DFT results

β-TiCu₄(100), slab thickness = 6.7 Å; DFT-LDA (remark: doubtful: it includes the strain energy of another functional's geometry); surface energy: 2.27 J m⁻²
triclinic ZrBr₂I₂ (space group P1̄), In_Zr, 1 out of 6; rVV10; calculated widest gap in the density of states around E_F: 1.348 eV; calculated HOMO-LUMO gap: 0.000 eV
cubic Mn₃FeIr₁₂ (space group Im3̄m); DFT-LDA (remark: doubtful: it includes the strain energy of another functional's geometry); E_form: -0.08 eV atom⁻¹
monoclinic Ge₅Si₂C₉ (space group Pm), Geᵢ⁰, 32-atom host supercell; DFT-LDA; electronic density of states near the Fermi level (within about 0.4 eV): 0.130 states/eV per atom
HfZr3S8 (space group P2/m), sheet, 1 layer; DFT-LDA; directional harmonic mean hole mass ⟨1/m_h*⟩⁻¹: 0.243 m0
trigonal InAuCuBi (space group P3m1); DFT (PBEsol); atomic volume: 21.4 Å³ per atom
tetragonal CsAgF₃ (space group I4/mcm), O_F (5-fold site), 8.33% O substitution; r2SCAN meta-GGA; electronic density of states near the Fermi level (within about 0.4 eV): 0.445 states/eV per atom
tetragonal SrPt₂Zn₄ (space group P4₂/mnm), Srᵢ⁰, 28-atom cell, chemical potentials of the pure elements; AM05 (remark: doubtful: it includes the strain energy of another functional's geometry); formation energy E_f: 3.15 eV
orthorhombic Sc₆Rh₅Ge(001) (space group Immm), slab thickness = 6.8 Å; DFT-LDA (remark: doubtful: it includes the strain energy of another functional's geometry); surface energy: 1.93 J m⁻²
cubic InTe (space group Fm3̄m), Hf_In, 1 out of 16; r2SCAN meta-GGA; unit cell dimension a: 6.251 Å; average distance from the impurity site to the 6 nearest atoms: 2.914 Å; lattice volume change on a per-atom basis: 1.013 %
Sr5MgZn2 (space group Fmmm), neutral Mg vacancy, 32-atom cell; HSE06 hybrid DFT; electronic density of states near the Fermi level (within about 0.4 eV): 0.933 states/eV per atom
hexagonal Zr₂Se(112̄0) (space group P6₃/mmc), slab thickness = 3.5 Å; DFT (PBEsol); work function Φ: 4.22 eV